Cu₂AgAl₃O₆ in C2/m / MS-PBEl (remark: doubtful: it includes the strain energy of another functional's geometry) / ΔHf: -1.99 eV atom⁻¹
zinc silicon nitride (ZnSiN₂) in I-42d, -1.2% isotropic strain within the (001) plane / HSE06+BSE / n(589 nm) with excitonic effects: 2.309; vs lab value: ZnSiN2 (Pna21): refractive index = 2.179 (film, at 676.4 nm, in the basal plane, TE min guided mode, assumed to be n_x)
Ag2Au2Al in C2/m / DFT (r2SCAN) (remark: doubtful: the cell and its end members may not have kept one structure) / E_mix (ref. Au₄Al and Ag₄Al, both I4/m): -50.24 meV atom⁻¹
TaRhNi₄ in F-43m, +0.75% isotropic strain within the (001) plane / DFT (r2SCAN) / near-Fermi-level density of states (DOS, window half-width ≈ 0.2 eV): 1.042 states/eV per atom / strain-induced change in total energy: 1.870 meV atom⁻¹ / mean in-plane normal stress in the tension-positive convention: 3.236 GPa
Ca₂ZrTiN₄ in P4mm / TASK / mh* (harmonic average over directions): 0.618 mₑ
TiNbAu in P4/nmm / SevenNet-0 (machine-learned potential) / cell volume per atom: 17.6 Å³ per atom
Cd4SSe3 in Pm, +1.6% biaxial strain in the (001) plane / DFT (LDA) / computed energy band gap: 0.44 eV
SrAg₅ in P6/mmm, +3% isotropic strain within the (11-20) plane / hybrid DFT (HSE06) (remark: doubtful) / strain-induced change in total energy: 9.545 meV atom⁻¹
molybdenum dinitride (MoN₂) in P-6m2 / MACE-MPA-0+D3(BJ) (machine-learned potential) / cell volume per atom: 9.3 Å³ per atom
CdZn4SeTe4 in R3m, -1.2% biaxial strain in the (10-10) plane / r2SCAN+D4 / computed energy band gap: 0.82 eV
cubic antiperovskite Ca3GeO in Pm-3m, at 4 GPa / MACE-MPA-0 (machine-learned potential) / frequency of the lowest Γ-point optical mode (negative values denote imaginary frequencies): 107.6 cm⁻¹
BaSrAl3GaO8 in P3 / r2SCAN+D4 / orientationally averaged electronic relative permittivity εr,∞: 3.004 / long-wavelength refractive index n∞ averaged over polarisation directions: 1.733 / birefringence (ne − no): -0.035